First-principles data

crystal  space group  method  lowest Γ-point phonon frequency excluding acoustic modes (imaginary reported as negative) [1/cm]
MgHgGe2As4  I-4, no. 82  MACE-MPA-0 (machine-learned potential)  24.17